First-principles data

rock-salt CdS in Fm-3m, +1% biaxial strain in the (110) plane, other dimensions held by LDA -> E(ε) − E(0) 2.285 meV/atom, ⟨σ∥⟩ (tension positive) 1.851 GPa
hexagonal BaAuSn in P63/mmc, hexagonal, +0.75% (11-20) biaxial strain by PET-MAD-S 1.6 (machine-learned potential) -> E(ε) − E(0) 0.833 meV/atom, ⟨σ∥⟩ (tension positive) 0.522 GPa
tetragonal RbMgTlF4 in I4mm, tetragonal, +1.2% (001) biaxial strain by r²SCAN+D4 -> E(ε) − E(0) 1.495 meV/atom, ⟨σ∥⟩ (tension positive) 1.204 GPa
orthorhombic ordered Ge0.5Si0.5O2 in Cmmm, orthorhombic, shear strain of +1.5% between the [001] and [100] directions by GGA-PBEsol -> E(ε) − E(0) 1.276 meV/atom, τ 3.171 GPa
hexagonal lanthanum oxide, uniaxial strain ε = +1% along [1-100] by GGA-PBEsol -> E(ε) − E(0) 0.442 meV/atom, axial stress under uniaxial loading (tensile positive) 0.895 GPa
zinc selenide, uniaxial strain ε = +3% along [111] by PET-MAD-S 1.6 (machine-learned potential) -> E(ε) − E(0) 5.783 meV/atom, axial stress under uniaxial loading (tensile positive) 2.814 GPa
rhombohedral ordered Al0.5Ga0.5N in R3m, rhombohedral, -1.6% (0001) biaxial strain by vdW-DF-C09 -> E(ε) − E(0) 8.287 meV/atom, ⟨σ∥⟩ (tension positive) -7.581 GPa
tetragonal BeZnTe2 in P-4m2, tetragonal, uniaxial strain ε = +0.75% along [001] by GGA-PBEsol -> E(ε) − E(0) 0.201 meV/atom, axial stress under uniaxial loading (tensile positive) 0.436 GPa
SrCa2As2 in P-3m1, +1.2% biaxial strain in the (0001) plane by r²SCAN+D3(BJ)-ATM -> E(ε) − E(0) 2.004 meV/atom, ⟨σ∥⟩ (tension positive) 0.872 GPa
trigonal CsLiZnF6 in P312, trigonal, shear strain of +1.5% between the [11-20] and [1-100] directions by HSE -> E(ε) − E(0) -25.64 meV/atom, τ -0.400 GPa
rhombohedral Cd3ZnSTe3 in R3m, rhombohedral, +1.5% (11-20) biaxial strain by Stillinger-Weber (force field) -> E(ε) − E(0) 3.695 meV/atom, ⟨σ∥⟩ (tension positive) 1.296 GPa
Al2BP2As in I-4m2, -1.6% biaxial strain in the (001) plane by PET-OMat-S (machine-learned potential) -> E(ε) − E(0) 4.628 meV/atom, ⟨σ∥⟩ (tension positive) -2.592 GPa
GaAl3PAs3 in Amm2, -1.5% biaxial strain in the (001) plane by PET-OMat-S (machine-learned potential) -> E(ε) − E(0) 3.618 meV/atom, ⟨σ∥⟩ (tension positive) -1.708 GPa
orthorhombic TaW3Mo4 in Pmmm, orthorhombic, -0.75% (100) biaxial strain by r²SCAN (remark: doubtful) -> E(ε) − E(0) 3.132 meV/atom
tetragonal ordered Cs0.25K0.75H in I4/mmm, tetragonal, +0.8% (001) biaxial strain by r²SCAN -> E(ε) − E(0) 0.315 meV/atom, ⟨σ∥⟩ (tension positive) 0.241 GPa
monoclinic Sn2Ge2S3Se in Cm, monoclinic, +2% biaxial strain parallel to (001), zero out-of-plane strain by r²SCAN (remark: doubtful: it relaxed to a cell whose proportions differ from the given one's by over 8%) -> E(ε) − E(0) 4.855 meV/atom, ⟨σ∥⟩ (tension positive) 1.515 GPa
calcium oxide, uniaxial strain ε = +1.6% along [110] by rev-vdW-DF2 -> E(ε) − E(0) 2.064 meV/atom, axial stress under uniaxial loading (tensile positive) 2.931 GPa
ZnN6 in C2, +3% uniaxial strain along [100] by r²SCAN -> E(ε) − E(0) 0.730 meV/atom, axial stress under uniaxial loading (tensile positive) 0.588 GPa
cubic LiCu3 in Pm-3m, cubic, shear strain of +3.6% between the [110] and [001] directions by SevenNet-0 (machine-learned potential) -> E(ε) − E(0) 2.922 meV/atom, τ 2.178 GPa
tetragonal rutile tin dioxide, +3.6% biaxial strain parallel to (110), zero out-of-plane strain by r²SCAN -> E(ε) − E(0) 49.28 meV/atom, ⟨σ∥⟩ (tension positive) 16.97 GPa
monoclinic ordered Si0.5Sn0.25Ge0.25 in Cc, monoclinic, uniaxial strain ε = -2% along [001] by MS-PBEl -> E(ε) − E(0) 4.267 meV/atom, axial stress under uniaxial loading (tensile positive) -2.667 GPa
monoclinic KNaTl2I4 in P2/m, monoclinic, uniaxial strain ε = +1.5% along [100] by r²SCAN -> E(ε) − E(0) 0.360 meV/atom, axial stress under uniaxial loading (tensile positive) 0.188 GPa
Hf2ZnN in R-3m, +2.4% biaxial strain in the (0001) plane, other dimensions held by PET-OMat-S (machine-learned potential) -> E(ε) − E(0) 18.64 meV/atom, ⟨σ∥⟩ (tension positive) 7.607 GPa
trigonal ordered HgSe0.5Te0.5 in P3m1, trigonal, uniaxial strain ε = +0.75% along [1-100] by Stillinger-Weber (force field) -> E(ε) − E(0) 0.244 meV/atom, axial stress under uniaxial loading (tensile positive) 0.334 GPa
hcp titanium, shear strain of +1.5% between the [11-20] and [1-100] directions by MEAM (force field) -> E(ε) − E(0) 0.554 meV/atom, τ 0.672 GPa
cuprite cuprous oxide, uniaxial strain ε = +2.25% along [111] by r²SCAN -> E(ε) − E(0) 0.357 meV/atom, axial stress under uniaxial loading (tensile positive) 0.395 GPa
rhombohedral ZnIn2TiO6 in R3, rhombohedral, uniaxial strain ε = -4.5% along [0001] by r²SCAN -> E(ε) − E(0) 11.93 meV/atom, axial stress under uniaxial loading (tensile positive) -7.457 GPa
InGaAl2N4 in P-42m, +2% biaxial strain in the (001) plane, other dimensions held by PBEsol+D3(BJ) -> E(ε) − E(0) 10.79 meV/atom, ⟨σ∥⟩ (tension positive) 7.642 GPa
cubic magnesium peroxide in Pa-3, cubic, -1.5% (001) biaxial strain by GGA-PBEsol -> E(ε) − E(0) 3.932 meV/atom, ⟨σ∥⟩ (tension positive) -4.559 GPa
tetragonal Ga2S2Te in I41md, tetragonal, -0.75% (110) biaxial strain by GGA-PBEsol -> E(ε) − E(0) 0.475 meV/atom, ⟨σ∥⟩ (tension positive) -0.407 GPa
tetragonal Cs2HfBr5I in I4mm, tetragonal, uniaxial strain ε = -2% along [110] by GGA-PBEsol -> E(ε) − E(0) 0.530 meV/atom, axial stress under uniaxial loading (tensile positive) -0.228 GPa
rhombohedral Sc3In2Al2N7 in R-3m, rhombohedral, +2% biaxial strain parallel to (0001), zero out-of-plane strain by PET-OMat-S (machine-learned potential) -> E(ε) − E(0) 13.08 meV/atom, ⟨σ∥⟩ (tension positive) 9.085 GPa